{"compound": "monoclinic BaPd(SO4)2", "space_group": "#12", "method": "r²SCAN with spin–orbit coupling", "VB spin splitting [meV]": 0.00, "valence-band linear Rashba/Dresselhaus spin-splitting coefficient [eV Å]": 0.00, "spin splitting of the conduction band [meV]": 0.00, "spin-splitting strength α in the conduction band [eV Å]": 0.00}
{"compound": "tetragonal Cs2BrF", "space_group": "#129", "method": "r²SCAN with spin–orbit coupling", "VB spin splitting [meV]": 0.00, "valence-band linear Rashba/Dresselhaus spin-splitting coefficient [eV Å]": 0.00, "spin splitting of the conduction band [meV]": 0.00, "spin-splitting strength α in the conduction band [eV Å]": 0.00}
{"compound": "Sr4HfTi3O12", "space_group": "Cmmm", "method": "r²SCAN with spin–orbit coupling", "VB spin splitting [meV]": 0.00, "valence-band linear Rashba/Dresselhaus spin-splitting coefficient [eV Å]": 0.00, "spin splitting of the conduction band [meV]": 0.00, "spin-splitting strength α in the conduction band [eV Å]": 0.00}
{"compound": "triclinic K4TiO4", "space_group": "#2", "method": "r²SCAN with spin–orbit coupling", "VB spin splitting [meV]": 0.00, "valence-band linear Rashba/Dresselhaus spin-splitting coefficient [eV Å]": 0.00, "spin splitting of the conduction band [meV]": 0.00, "spin-splitting strength α in the conduction band [eV Å]": 0.00}
{"compound": "tetragonal Sr2ScO3F", "space_group": "#129", "method": "r²SCAN with spin–orbit coupling", "VB spin splitting [meV]": 0.00, "valence-band linear Rashba/Dresselhaus spin-splitting coefficient [eV Å]": 0.00, "spin splitting of the conduction band [meV]": 0.00, "spin-splitting strength α in the conduction band [eV Å]": 0.00}
{"compound": "β-CsBiS2", "space_group": "#14", "method": "r²SCAN with spin–orbit coupling", "VB spin splitting [meV]": 0.00, "valence-band linear Rashba/Dresselhaus spin-splitting coefficient [eV Å]": 0.00, "spin splitting of the conduction band [meV]": 0.00, "spin-splitting strength α in the conduction band [eV Å]": 0.00}
{"compound": "rhombohedral KCd2Zn2P3", "space_group": "#166", "method": "r²SCAN with spin–orbit coupling", "VB spin splitting [meV]": 0.00, "valence-band linear Rashba/Dresselhaus spin-splitting coefficient [eV Å]": 0.00, "spin splitting of the conduction band [meV]": 0.00, "spin-splitting strength α in the conduction band [eV Å]": 0.00}
{"compound": "orthorhombic hafnium(IV) nitride", "space_group": "#62", "method": "r²SCAN with spin–orbit coupling", "VB spin splitting [meV]": 0.00, "valence-band linear Rashba/Dresselhaus spin-splitting coefficient [eV Å]": 0.00, "spin splitting of the conduction band [meV]": 0.00, "spin-splitting strength α in the conduction band [eV Å]": 0.00}